Computed values

- La1 Sb3 Te6 (space group P21/m, No. 11), antisite La on the Sb sublattice (La_Sb), 2e site at (0.95, 0.25, 0.69), most favorable growth conditions for the defect: r2SCAN+rVV10 with HSE06 band edges defect formation energy at the valence band maximum (q = 0) 0.44 eV
- As1 Cd1 In1 S1 (space group R3m, No. 160), missing Cd atom (v_Cd), at the chemical potential limit most favorable to the defect: r2SCAN+rVV10 with HSE06 band edges (remark: further charges may be stable) defect formation energy at the valence band maximum (q = -1) 2.43 eV, defect formation energy at the valence band maximum (q = -2) 2.97 eV
- ZnInGaO4 (space group R3m), Y on Zn's site, in the growth that favours it most: r2SCAN with HSE06 band edges (remark: further charges may be stable) defect formation energy at the valence band maximum (q = +1) -2.02 eV, defect formation energy at the valence band maximum (q = 0) 0.96 eV
- Cs1 Hg1 Li1 S2 (space group Cmme, No. 67), missing Cs atom (v_Cs), at the chemical potential limit most favorable to the defect: r2SCAN+rVV10 with HSE06 band edges (remark: further charges may be stable) defect formation energy at the valence band maximum (q = 0) 1.67 eV, defect formation energy at the valence band maximum (q = -1) 2.42 eV
- zinc-blende gallium(III) arsenide (space group F-43m, No. 216), Zn interstitial (Zn_i), at the chemical potential limit most favorable to the defect: r2SCAN with HSE06 band edges defect formation energy at the valence band maximum (q = +2) 1.08 eV, defect formation energy at the valence band maximum (q = +1) 1.90 eV, defect formation energy at the valence band maximum (q = 0) 2.99 eV
- As3 P1 Sn2 Zn2 (space group C2, No. 5), Al-for-Sn substitution (Al_Sn), at the chemical potential limit most favorable to the defect: r2SCAN+rVV10 with HSE06 band edges defect formation energy at the valence band maximum (q = 0) 0.69 eV, defect formation energy at the valence band maximum (q = -1) 0.71 eV
- diamond-cubic germanium, P substitutional (P_Ge), at the chemical potential limit most favorable to the defect: r2SCAN with HSE06 band edges defect formation energy at the valence band maximum (q = +1) 0.20 eV, defect formation energy at the valence band maximum (q = 0) 0.94 eV, defect formation energy at the valence band maximum (q = -1) 2.18 eV
- Ba2 Hf1 S2 Se2 (space group I4/mmm, No. 139), missing S atom (v_S), at the chemical potential limit most favorable to the defect: r2SCAN+rVV10 with HSE06 band edges (remark: further charges may be stable) defect formation energy at the valence band maximum (q = +2) -1.64 eV, defect formation energy at the valence band maximum (q = +1) -0.26 eV, defect formation energy at the valence band maximum (q = 0) 1.14 eV
- CaSc2O4 (space group Cmcm), Cl on O's site, site 4c at 0 0.45 0.25, in the growth that favours it most: r2SCAN with HSE06 band edges (remark: further charges may be stable) defect formation energy at the valence band maximum (q = +1) -2.08 eV
- Cl1 Nb1 O8 Pb2 Se2 (space group P21, No. 4), S-for-Cl substitution (S_Cl), at the chemical potential limit most favorable to the defect: r2SCAN with HSE06 band edges (remark: further charges may be stable) defect formation energy at the valence band maximum (q = +3) -0.23 eV, defect formation energy at the valence band maximum (q = +2) 1.28 eV, defect formation energy at the valence band maximum (q = +1) 2.91 eV, defect formation energy at the valence band maximum (q = 0) 4.16 eV, defect formation energy at the valence band maximum (q = -1) 5.67 eV
- Au2 O4 Sr1 (space group I41/a, No. 88), Li-for-Sr substitution (Li_Sr), μ_i fixed by the host's decomposition phases: r2SCAN with HSE06 band edges (remark: further charges may be stable) defect formation energy at the valence band maximum (q = 0) 3.39 eV, defect formation energy at the valence band maximum (q = -1) 4.03 eV
- Pt2 S6 Sn1 (space group C2/m, No. 12), Al-for-Sn substitution (Al_Sn), at the chemical potential limit most favorable to the defect: r2SCAN+rVV10 with HSE06 band edges (remark: further charges may be stable) defect formation energy at the valence band maximum (q = 0) 1.06 eV, defect formation energy at the valence band maximum (q = -1) 1.27 eV